{"formula": "tetragonal CuRbTe (100) surface", "sg": "P4/nmm, no. 129", "case": "film 7.1 angstroms in thickness", "xc": "MACE-MPA-0+D3(BJ) (machine-learned potential)", "E_surf [J/m2]": 0.4}
{"formula": "TaNiSi", "sg": "F-43m", "case": "(110) surface, 6.0 Å film", "xc": "DFT-PBEsol", "E_surf [J/m2]": 2.2}
{"formula": "tetragonal SnZnBeGeP4 (100) surface", "sg": "I-4, no. 82", "case": "film 8.1 angstroms in thickness", "xc": "DFT (r2SCAN)", "remark": "doubtful: it includes the strain energy of another functional's geometry", "E_surf [J/m2]": 1.1}
{"formula": "trigonal ordered AlP0.5Sb0.5 (11-20) surface", "sg": "P3m1, no. 156", "case": "film 4.1 angstroms in thickness", "xc": "MACE-MPA-0 (machine-learned potential)", "E_surf [J/m2]": 0.5}
{"formula": "delafossite CoPtO2 (11-20) surface", "case": "film 8.4 angstroms in thickness", "xc": "DFT-PBEsol", "E_surf [J/m2]": 1.8}
{"formula": "monoclinic Pb2Na3 (110) surface", "sg": "C2/m, no. 12", "case": "film 5.1 angstroms in thickness", "xc": "DFT (LDA)", "E_surf [J/m2]": 0.4}
{"formula": "orthorhombic AlCoRu (001) surface", "sg": "Cmcm, no. 63", "case": "film 10.6 angstroms in thickness", "xc": "PET-OMat-S (machine-learned potential)", "E_surf [J/m2]": 1.7}
{"formula": "zincblende cadmium(II) selenide (110) surface", "sg": "F-43m, no. 216", "case": "film 10.8 angstroms in thickness", "xc": "PET-MAD-S 1.6 (machine-learned potential)", "E_surf [J/m2]": 0.4}